Formula  Space group  Case  Functional  Remark  Result
RuFeP2  P21/m  +1% biaxial strain in the (001) plane  PBEsol+SOC  -  N(E) within ~0.2 eV of E_F 0.492 states/eV per atom; highest spin magnetic moment among all atomic sites 0.308 μB; largest magnitude of the atomic orbital moment μ_L 0.003 μB
Cs3FeSe4  I4/mmm  -  LDA  not the ground state  N(E) within ~0.2 eV of E_F 0.800 states/eV per atom; DOS spin polarization near E_F -33.45 %; highest spin magnetic moment among all atomic sites 2.740 μB